Calculated properties

one-shot HSE06 on r²SCAN+rVV10 orbitals and geometries gives a free-standing (001) slab of antipolar orthorhombic (Pbca) Hf0.5Zr0.5O2 with 6 cation layers (indexed on the 10.0 × 5.2 × 5.1 Å cell, Hf and Zr in alternate planes, clean, 1 Sr-for-Hf substitution and 1 O vacancy per surface cell of 53 Å², dopants in the middle layers) (remark: not checked against measurements; the doped film is only metastable; the k-mesh can miss a band edge) an E_vac − E_VBM at the surface with the higher E_vac of 8.11 eV, an ionisation potential referenced to the lower of the two faces' vacuum levels of 7.86 eV, a χ (face with higher E_vac) of 2.94 eV, an EA (lower-vacuum-level face) of 2.68 eV and a calculated E_gap (counting any surface states) of 5.2 eV. r²SCAN+rVV10 predicts that a T-phase (P42/nmc) Hf0.5Zr0.5O2 (001) film with 2 layers of metal ions and vacuum on both sides (Miller indices referred to a 3.6 × 3.6 × 5.2 Å cell, alternating Hf and Zr planes, 2 H2O adsorbed per 26 Å² cell on each surface) (remark: the same calculation in HSE06 missed its lab check; it may have no barrier to the lower form; sensitive to the arrangement of H; only metastable; the k-mesh can miss a band edge) has an ionisation energy from the bulk band edge (face with the higher vacuum level) of 5.97 eV and an IP (bulk VBM, lower-vacuum-level side) of 5.46 eV. HSE06 on r²SCAN+rVV10 geometries predicts that a vacuum-separated ZrO2 (010) slab containing 5 cation layers and constructed from the monoclinic structure (space group P21/c) (clean slab) (remark: this method missed its lab check; the k-mesh can miss a band edge) has an ionisation potential from the bulk valence band maximum averaged over the two faces of 8.81 eV. r²SCAN+rVV10 predicts that a vacuum-separated HfO2 (111) slab containing 6 cation planes and constructed from the non-centrosymmetric orthorhombic structure (space group Pca2_1) (P ∥ c, 1 OH⁻ (positive face) and 1 H⁺ (negative face) per 45 Å² cell, with 2 La in place of Hf and 1 missing O, dopants in the midplane layers) (remark: not checked against measurements; sensitive to the arrangement of H; the k-mesh can miss a band edge) has an IP of the P+ surface of 6.52 eV, an ionization energy of the negative polar surface of 5.99 eV, a χ (P⁺ surface) of 2.42 eV, an E_vac − E_CBM at the negative polar face of 1.89 eV and a calculated E_gap (counting any surface states) of 4.1 eV. r²SCAN+rVV10 gives a free-standing (010) film of 6 cation layers cut from polar orthorhombic (Pca21) HfO2 (polar axis c, 2×1 cell, bare, doped with 1 Al for Hf and 1 interstitial H per 53 Å² cell, dopants in the middle layers) (remark: not checked against measurements; the k-mesh can miss a band edge) an IP (face with the higher vacuum level prior to doping) of 7.65 eV, an IE at the face with the lower vacuum level in the undoped film of 8.17 eV, an electron affinity on the side that had the higher vacuum level in the undoped film of 3.97 eV, an electron affinity on the side that had the lower vacuum level in the undoped film of 4.49 eV and a calculated E_gap (counting any surface states) of 3.7 eV. one-shot HSE06 on r²SCAN+rVV10 orbitals and geometries gives a free-standing (001) slab of antipolar orthorhombic (Pbca) HfO2 with 6 cation layers (hkl for a 10.0 × 5.2 × 5.0 Å cell, adsorbate-free, 2 Hf → Gd substitution + 1 O vacancy per 52 Å² cell, Gd in cation layer 2 (surface = 1)) (remark: not checked against measurements; includes a move of the O vacancy to the surface; the k-mesh can miss a band edge; 4f levels left out) an ionisation energy at the face closer to the dopants of 7.81 eV, an ionization energy at the surface far from the dopants of 7.80 eV, an electron affinity (EA) at the face closest to the dopants of 3.06 eV, an electron affinity χ on the far side of the film of 3.05 eV and a calculated E_gap (counting any surface states) of 4.8 eV.